tetragonal (P42/nmc) phase of Hf$_{0.5}$Zr$_{0.5}$O$_{2}$ doped with Li on 6.25% of cation sites, with 4.69% of the O sites vacant for charge compensation, stress-free, one quasi-random Hf15Zr15Li2O61 cell; r²SCAN+rVV10 (remark: the tetragonal cell is distorted, and is tetragonal only on average; nearer to cubic than to tetragonal); mean net Bader charge of Li: 0.91 e; mean net Bader charge of Hf: 2.73 e; mean net Bader charge of Zr: 2.69 e; mean net Bader charge of O: -1.36 e